{"compound": "gaseous GaMe2", "system": "name: dimethylgallium", "method": "binary-encounter-Bethe (BEB) theory on G0W0 levels//ωB97X-D3(BJ)", "remark": "not checked against measurements", "total electron-impact ionization cross section at 8 eV [Å²]": 0.149, "total electron-impact ionization cross section at 10 eV [Å²]": 0.510, "total electron-impact ionization cross section at 12 eV [Å²]": 1.04, "total electron-impact ionization cross section at 15 eV [Å²]": 2.11, "total electron-impact ionization cross section at 20 eV [Å²]": 4.47, "total electron-impact ionization cross section at 30 eV [Å²]": 7.55}
{"compound": "gaseous NbI", "system": "name: niobium monoiodide", "method": "binary-encounter-Bethe (BEB) theory on G0W0 levels//ωB97X-D3(BJ)", "remark": "not checked against measurements", "total electron-impact ionization cross section at 8 eV [Å²]": 0.287, "total electron-impact ionization cross section at 10 eV [Å²]": 1.53, "total electron-impact ionization cross section at 12 eV [Å²]": 3.60, "total electron-impact ionization cross section at 15 eV [Å²]": 6.27, "total electron-impact ionization cross section at 20 eV [Å²]": 9.23, "total electron-impact ionization cross section at 30 eV [Å²]": 12.2}
{"compound": "gaseous HfH2", "system": "name: hafnium dihydride", "method": "binary-encounter-Bethe (BEB) theory on G0W0 levels//ωB97X-D3(BJ)", "remark": "not checked against measurements; spin-contaminated", "total electron-impact ionization cross section at 8 eV [Å²]": 0.337, "total electron-impact ionization cross section at 10 eV [Å²]": 1.08, "total electron-impact ionization cross section at 12 eV [Å²]": 2.03, "total electron-impact ionization cross section at 15 eV [Å²]": 3.58, "total electron-impact ionization cross section at 20 eV [Å²]": 5.34, "total electron-impact ionization cross section at 30 eV [Å²]": 6.94}
{"compound": "gaseous GaMe(OMe)", "system": "name: methoxo(methyl)gallium", "method": "binary-encounter-Bethe (BEB) theory on G0W0 levels//ωB97X-D3(BJ)", "remark": "not checked against measurements", "total electron-impact ionization cross section at 8 eV [Å²]": 0.0332, "total electron-impact ionization cross section at 10 eV [Å²]": 0.279, "total electron-impact ionization cross section at 12 eV [Å²]": 0.801, "total electron-impact ionization cross section at 15 eV [Å²]": 1.89, "total electron-impact ionization cross section at 20 eV [Å²]": 4.40, "total electron-impact ionization cross section at 30 eV [Å²]": 7.87}
{"compound": "gaseous Mn(CO)5", "system": "name: pentacarbonylmanganese", "method": "binary-encounter-Bethe (BEB) theory on G0W0 levels//ωB97X-D3(BJ)", "remark": "not checked against measurements", "total electron-impact ionization cross section at 8 eV [Å²]": 0.0304, "total electron-impact ionization cross section at 10 eV [Å²]": 0.423, "total electron-impact ionization cross section at 12 eV [Å²]": 0.968, "total electron-impact ionization cross section at 15 eV [Å²]": 1.73, "total electron-impact ionization cross section at 20 eV [Å²]": 4.70, "total electron-impact ionization cross section at 30 eV [Å²]": 10.5}
{"compound": "gaseous HfF", "system": "name: hafnium monofluoride", "method": "binary-encounter-Bethe (BEB) theory on Hartree-Fock orbitals with an ωB97M-V threshold", "remark": "not checked against measurements; its ionization threshold is unsure", "total electron-impact ionization cross section at 8 eV [Å²]": 0.377, "total electron-impact ionization cross section at 10 eV [Å²]": 1.57, "total electron-impact ionization cross section at 12 eV [Å²]": 2.57}